Computed values

Calculations on Al1 Na1 P2 S6 [Fdd2] (T/K = 600) with DFT (r2SCAN) yield a lattice thermal conductivity along the a axis of 0.69 W/(m·K), a κ_L along b of 1.1 W/(m·K) and a κ_L along c of 1.4 W/(m·K).
Calculations on Li8SiO6 [P63cm] (at 300 K) with DFT (r2SCAN) yield a κ_L of 8.7 W/(m·K), an isotopically pure κ_ph of 8.8 W/(m·K), a lattice thermal conductivity of a polycrystal with 100 nm grains of 6.1 W/(m·K), a lattice thermal diffusivity of 2.7 mm²/s, a heat capacity at constant volume (C_v) of 3.15 MJ/(m³ K) and a mode-heat-capacity-weighted average anharmonic linewidth as a percentage of frequency of 2.1.
With r²SCAN+rVV10, we obtain for Cu2CdIn2Se5 [Cm] (at 300 K) a lattice thermal conductivity along the a axis of 4.5 W/(m·K), a κ_L along b of 4.7 W/(m·K) and a κ_L along c of 4.3 W/(m·K).
Calculations on Co1 Cr4 In1 Se8 [F-43m] (T/K = 300) with DFT (r2SCAN) (remark: metallic, and in good metals electrons carry most of the heat; the lattice part leaves out scattering by electrons, so may be too high) yield a κ_L of 2.1 W/(m·K), an isotopically pure κ_ph of 2.1 W/(m·K), a lattice thermal conductivity of a polycrystal with 100 nm grains of 1.5 W/(m·K), a lattice thermal diffusivity of 1.2 mm²/s, a heat capacity at constant volume (C_v) of 1.80 MJ/(m³ K) and a mode-heat-capacity-weighted average anharmonic linewidth as a percentage of frequency of 1.7.
With DFT (r2SCAN), we obtain for Ag2 Ga1 S3 [Cc] (T/K = 300) (remark: metallic, and in good metals electrons carry most of the heat; the lattice part leaves out scattering by electrons, so may be too high) a lattice thermal conductivity along the a axis of 1.2 W/(m·K), a κ_L along b of 1.1 W/(m·K) and a κ_L along c of 1.4 W/(m·K).
With r²SCAN+rVV10, we obtain for Cd3SeS2 [Fdd2] (at 300 K) a κ_L of 4.2 W/(m·K), an isotopically pure κ_ph of 4.3 W/(m·K), a lattice thermal conductivity of a polycrystal with 100 nm grains of 2.2 W/(m·K), a lattice thermal diffusivity of 2.8 mm²/s, a heat capacity at constant volume (C_v) of 1.49 MJ/(m³ K) and a mode-heat-capacity-weighted average anharmonic linewidth as a percentage of frequency of 1.8.
With r²SCAN+U, we obtain for Ba3 Fe2 O9 Ti1 [P63mc] (T/K = 600) a κ_L of 2.0 W/(m·K), an isotopically pure κ_ph of 2.0 W/(m·K), a lattice thermal conductivity of a polycrystal with 100 nm grains of 1.8 W/(m·K), a lattice thermal diffusivity of 0.66 mm²/s, a heat capacity at constant volume (C_v) of 3.00 MJ/(m³ K) and a mode-heat-capacity-weighted average anharmonic linewidth as a percentage of frequency of 6.3.
With DFT (r2SCAN), we obtain for Al1 F1 O3 Sr2 [P4/nmm] (T/K = 300) a lattice thermal conductivity along the a axis of 8.6 W/(m·K), a κ_L along b of 8.6 W/(m·K) and a κ_L along c of 2.9 W/(m·K).
Calculations on HoMoO4Cl [C2/m] (at 300 K) with DFT (r2SCAN) yield a κ_L of 1.9 W/(m·K), an isotopically pure κ_ph of 2.0 W/(m·K), a lattice thermal conductivity of a polycrystal with 100 nm grains of 1.7 W/(m·K), a lattice thermal diffusivity of 1.0 mm²/s, a heat capacity at constant volume (C_v) of 1.92 MJ/(m³ K) and a mode-heat-capacity-weighted average anharmonic linewidth as a percentage of frequency of 4.6.
In the lab, CdGeAs2 (I-42d) shows a thermal conductivity of 4.2 W/(m K) (298 K). Calculations on chalcopyrite cadmium germanium arsenide (T/K = 300) with r²SCAN+rVV10 yield a κ_L of 6.7 W/(m·K), an isotopically pure κ_ph of 6.8 W/(m·K), a lattice thermal conductivity of a polycrystal with 100 nm grains of 2.9 W/(m·K), a lattice thermal diffusivity of 4.3 mm²/s, a heat capacity at constant volume (C_v) of 1.57 MJ/(m³ K) and a mode-heat-capacity-weighted average anharmonic linewidth as a percentage of frequency of 1.4.
Calculations on Mg2ZnWN4 [I-42m] (at 300 K) with DFT (r2SCAN) yield a κ_L of 39 W/(m·K), an isotopically pure κ_ph of 41 W/(m·K), a lattice thermal conductivity of a polycrystal with 100 nm grains of 15 W/(m·K), a lattice thermal diffusivity of 17 mm²/s, a heat capacity at constant volume (C_v) of 2.37 MJ/(m³ K) and a mode-heat-capacity-weighted average anharmonic linewidth as a percentage of frequency of 1.1.
Calculations on Al1 Bi1 Ca2 O6 [P21/c] (T/K = 300) with DFT (r2SCAN) yield a lattice thermal conductivity along the a axis of 4.4 W/(m·K), a κ_L along b of 4.5 W/(m·K) and a κ_L along c of 4.5 W/(m·K).
With DFT (r2SCAN), we obtain for Ba5 F1 O12 V3 [P63/m] (T/K = 300) a lattice thermal conductivity along the a axis of 1.2 W/(m·K), a κ_L along b of 1.2 W/(m·K) and a κ_L along c of 1.2 W/(m·K).
With DFT (r2SCAN), we obtain for calcium orthostannate [Pbam] (T/K = 600) a lattice thermal conductivity along the a axis of 4.2 W/(m·K), a κ_L along b of 4.3 W/(m·K) and a κ_L along c of 7.9 W/(m·K).
Calculations on Ca3SnSe4 [P4/mmm] (at 300 K) with r²SCAN+rVV10 yield a lattice thermal conductivity along the a axis of 5.2 W/(m·K), a κ_L along b of 5.2 W/(m·K) and a κ_L along c of 2.5 W/(m·K).
With r²SCAN+U, we obtain for Mg2 O8 Ta2 V1 [C2/c] (T/K = 600) a κ_L of 3.1 W/(m·K), an isotopically pure κ_ph of 3.1 W/(m·K), a lattice thermal conductivity of a polycrystal with 100 nm grains of 2.5 W/(m·K), a lattice thermal diffusivity of 0.90 mm²/s, a heat capacity at constant volume (C_v) of 3.39 MJ/(m³ K) and a mode-heat-capacity-weighted average anharmonic linewidth as a percentage of frequency of 3.5.